1. C10H10F6ClN2P (space group C2/m): HSE06+D3 (remark: doubtful) electron effective mass 3.52 m_e
2. NaGeBiTe3 (space group P3m1), under uniaxial strain of +2% in the [0001] direction: r²SCAN electron effective mass 0.19 m_e
3. C2Cl16Si6 (space group P-1): GAM (remark: doubtful) electron effective mass 1.60 m_e
4. C6H3F3 (space group C2/c): HSE06+D3 electron effective mass 3.10 m_e
5. GaAl4P2As3 (space group R3m): r²SCAN electron effective mass 0.34 m_e
6. C6H18F2N2Pd (space group C2/m): r2SCAN+rVV10 (remark: doubtful) electron effective mass 1.97 m_e
7. IrNTe (space group P21/c): r²SCAN (remark: doubtful: two programs disagree under PBEsol) electron effective mass 0.64 m_e
8. C6H2F4O2 (space group P21/c): rVV10 electron effective mass 0.61 m_e
9. AsH4Br (space group P4/nmm), constrained to the PH4Br lattice: GLLB-SC electron effective mass 0.70 m_e
10. In4Ga2Se5S (space group P3m1): TASK electron effective mass 0.21 m_e
11. Hf4N2O5 (space group I4cm): PBEsol electron effective mass 0.80 m_e
12. Sc7AlN8 (space group Imm2), at 8 GPa: r²SCAN electron effective mass 0.42 m_e
13. C5H4O3 (space group P21/c), pressure: 4 GPa: rVV10 electron effective mass 2.42 m_e
14. Ti3SnO8 (space group P2), under uniaxial strain of +0.75% in the [100] direction: PBEsol electron effective mass 1.52 m_e
15. C5H10CdN4O4S2 (space group P212121), pressure: 2 GPa: r2SCAN+D4 electron effective mass 3.11 m_e
16. BeMgHgSe3 (space group Cm): r²SCAN electron effective mass 0.18 m_e